First-principles data

compound  space group  case  theory  remark  result
α-cristobalite SiO2(101) with 4.9 single silanols per nm²  -  C atom (in C8H23HfN4; bonded to 2 H, N and C; one of 2 alike) of the adsorbed product of the step O-Hf(NEtMe)3* + Me2NNH2 → O-Hf(NEtMe)2(NHNMe2)* + HNEtMe (earlier: Hf(NEtMe)4 binds at O-H and loses NEtMe as HNEtMe), coverage 0.61 per nm²  HSE06 ΔSCF on r2SCAN+rVV10 geometries  not checked against measurements; the product may have lower forms  C 1s core-level shift with respect to C bound to 2 H, N and C in gaseous TEMAH -0.32 eV
alpha-Al2O3  R-3c  interstitial C, charge +2, atom: C with 3 O at 1.42 to 1.51 Å and 1 Al at 1.98 Å, part of the defect  PBEsol ΔSCF on r2SCAN geometries  such values missed their lab check; metastable, as the same atoms form a lower defect; less sure, as charge may have moved towards the hole  C 1s core-level shift with respect to C_Al in the +1 charge state -2.21 eV
bare (111)-oriented iridium surface  -  C atom (bonded to H, C and N, and to Ir of the surface; one of 2 alike) of intact adsorbed pyrrole, coverage 0.98 per nm²  PBEsol ΔSCF on r2SCAN+rVV10 geometries  not checked against measurements  core-level C 1s binding-energy shift (relative to C bonded to H, N and C in gaseous pyrrole, after adding the adsorbate-free surface's work function) 0.31 eV
monoclinic HfO$_{2}$(-111) hydroxylated to 2.3 bridged and 2.3 terminal OH groups/nm²  -  C atom (in C2H5Zn; bonded to 3 H and C) of the adsorbed product of the step O-H* + ZnEt2 → O-ZnEt* + C2H6, coverage 0.76 per nm²  PBEsol ΔSCF on r2SCAN+rVV10 geometries  not checked against measurements; the product may have lower forms  core-level C 1s binding-energy shift (relative to C bonded to 3 H and C in gaseous ZnEt2) -0.97 eV
bare RuAl (110) substrate  -  C atom (in C10H8Co; bonded to 2 C and Co, and to 2 Ru of the surface; one of 2 alike) of reacted CoCp2 (split into C10H8Co (on Ru) and 2 × H (on Ru)), coverage 1.00 per nm²  r2SCAN ΔSCF on r2SCAN+rVV10 geometries  not checked against measurements; other products may be lower  work-function-corrected C 1s binding energy shift vs. C with 4 bonded H neighbours in CH$_{4}$ vapour (Φ of the adsorbate-free surface added) -1.70 eV; initial-state component of the C 1s XPS chemical shift with respect to C coordinated by 4 H in gaseous CH$_{4}$, after addition of the adsorbate-free substrate's work function 2.74 eV; core-hole relaxation component of the carbon 1s binding energy shift relative to C bonded to 4 H in an isolated CH$_{4}$ molecule, vacuum-aligned by adding the work function of the adsorbate-free slab -4.44 eV
InGaZnO$_{4}$ (amorphous, 6.9 surface OH per nm²)  -  C atom (bonded to 3 H and Al; one of 2 alike) of intact adsorbed AlMe2(OiPr), coverage 0.86 per nm²  r2SCAN ΔSCF on r2SCAN+rVV10 geometries  not checked against measurements; one small patch, and a learned potential made the glass; the surface is metastable, as it has a lower form; a bond of the surface opens  C 1s CLS (reference: C bonded to 3 H and Al in AlMe2(OiPr) gas) -1.48 eV; initial-state part of the C 1s shift (relative to C bonded to 3 H and Al in gaseous AlMe2(OiPr)) -0.52 eV; final-state (screening) part of the C 1s shift (relative to C bonded to 3 H and Al in gaseous AlMe2(OiPr)) -0.96 eV
p(2×1)-O/Mo(110) (0.5 ML, threefold hollow)  -  C atom (bonded to 3 H and N; one of 2 alike) of intact adsorbed 1,3-dimethylimidazol-2-ylidene, coverage 0.89 per nm²  RPBE ΔSCF on r2SCAN+rVV10 geometries  not checked against measurements  core-level C 1s binding-energy shift (relative to C bonded to 3 H and N in gaseous IMe, after adding the adsorbate-free surface's work function) -0.61 eV
β-Si3N4(0001) with 6.0 NH2 and 6.0 NH per nm²  -  C atom (in C7H9Ru; bonded to 3 C and Ru) of the adsorbed product of the step N-H* + Ru(EtCp)2 → N-Ru(EtCp)* + EtCpH, coverage 0.67 per nm²  r2SCAN ΔSCF on r2SCAN+rVV10 geometries  not checked against measurements; the product may have lower forms  core-level C 1s binding-energy shift (relative to C bonded to 3 C and Ru in gaseous Ru(EtCp)2) -0.96 eV; initial-state part of the C 1s shift (relative to C bonded to 3 C and Ru in gaseous Ru(EtCp)2) -0.19 eV; final-state (screening) part of the C 1s shift (relative to C bonded to 3 C and Ru in gaseous Ru(EtCp)2) -0.77 eV
bare (0001)-oriented ruthenium surface  -  C atom (bonded to H, N and C, and to Ru of the surface; one of 2 alike) of intact adsorbed pyridine, coverage 0.99 per nm²  PBEsol ΔSCF on r2SCAN+rVV10 geometries  not checked against measurements  core-level C 1s binding-energy shift (relative to C bonded to H, N and C in gaseous pyridine, after adding the adsorbate-free surface's work function) -1.05 eV
Si(100)-(2×1):H with H–Si–Si–H dimers  -  C atom (in C4H10Al; bonded to 2 H, C and Al; one of 2 alike) of the adsorbed product of the step Si-H* + AlEt3 → Si-AlEt2* + C2H6, coverage 0.85 per nm²  PBEsol ΔSCF on r2SCAN+rVV10 geometries  not checked against measurements; the product may have lower forms  C 1s CLS (ref. C bonded to 2 H, C and Al in AlEt3 gas) -1.07 eV
bare NiAl(110)  -  C atom (bonded to 3 H and N; one of 8 alike) of intact adsorbed Hf(NMe2)4, coverage 1.08 per nm²  PBEsol ΔSCF on r2SCAN+rVV10 geometries  not checked against measurements  ΔBE(C 1s) vs. C bonded to 3 H and N in Hf(NMe2)4(g) after adding Φ of the adsorbate-free surface -0.71 eV
bare Rh(111)  -  C atom (bonded to 2 H, O and C; one of 4 alike) of intact adsorbed Si(OEt)4, coverage 1.01 per nm²  r2SCAN ΔSCF on r2SCAN+rVV10 geometries  not checked against measurements; the hole is probably overscreened in this small cell  core-level C 1s binding-energy shift (relative to C bonded to 2 H, O and C in gaseous Si(OEt)4, after adding the adsorbate-free surface's work function) -0.13 eV; final-state (screening) part of the C 1s shift (relative to C bonded to 2 H, O and C in gaseous Si(OEt)4, after adding the adsorbate-free surface's work function) -2.22 eV
HfZrO$_{4}$  Pc, monoclinic  C$_\text{O}$–C$_\text{O}$ complex, polar orthorhombic phase, Hf and Zr in alternate (001) planes, charge 0, on the O site with 2 Hf at 2.12 to 2.24 Å and 2 Zr at 2.15 to 2.26 Å and the O site with 2 Hf at 2.13 to 2.25 Å and 2 Zr at 2.13 to 2.26 Å, atom: C with 1 C at 1.36 Å, 2 Zr at 2.19 to 2.23 Å and 2 Hf at 2.45 to 2.82 Å, part of the defect  r2SCAN ΔSCF  such values missed their lab check  C 1s core-level shift with respect to C_O in the -2 charge state 3.19 eV; C 1s initial-state CLS vs. C_O (q = -2) 3.02 eV; final-state component of the C 1s CLS (vs. C_O with q = -2) 0.17 eV
bare (110)-oriented tungsten surface  -  C atom (bonded to H, N and C) of intact adsorbed pyridine, coverage 0.88 per nm²  RPBE ΔSCF on r2SCAN+rVV10 geometries  not checked against measurements  core-level C 1s binding-energy shift (relative to C bonded to H, N and C in gaseous pyridine, after adding the adsorbate-free surface's work function) -1.38 eV